When the reaction O-SiMe3* + Ti(OiPr)4 → O-Ti(OiPr)3* + SiMe3(OiPr) (inhibitor's displacement; following O-H* + SiMe3(NMe2) → O-SiMe3* + HNMe2; the grafted Si is bonded to one O of the surface) on SiO2(101) surface (α-cristobalite) bearing 4.9 OH/nm² as single silanols (1.63 nm² supercell) is calculated with ωB97M-V//r2SCAN+rVV10 (remark: not checked against measurements; a higher saddle may lie on the way; a lower path may exist), the activation energy from the adsorbed state is 2.03 eV, the saddle-point energy relative to the separated reactants is 0.55 eV, the activation energy of the reverse reaction starting from the adsorbed products is 1.50 eV and the overall activation energy, largest rise from any state to a later one, with desorption included is 2.03 eV.